Simulation summary

At the r2SCAN+rVV10 with HSE06 band edges level, cubic LiBr (110) grown on tetragonal CuGaSe2 (110) shows a valence band offset Ev(LiBr) − Ev(CuGaSe2) of -2.53 eV and a conduction band offset Ec(LiBr) − Ec(CuGaSe2) of 2.24 eV.

At the r2SCAN+rVV10 level, Pm-3m HoRh(110) on Fm-3m KBr(100) shows a smallest cross-interface atomic separation of 3.04 Å and an interface dipole of 1.57 eV.

According to r2SCAN+rVV10, a film of cubic Ag3PO4 (110) on tetragonal InGaAs2 (100) [zincblende (110)] has an interfacial work of separation of 1.13 J m⁻², a smallest cross-interface atomic separation of 1.92 Å and an interface dipole of 0.384 eV.

At the r2SCAN+rVV10 with HSE06 band edges level, 1L-BiITe/1L-MoS2 shows a conduction band offset Ec(BiITe) − Ec(MoS2) of -0.500 eV.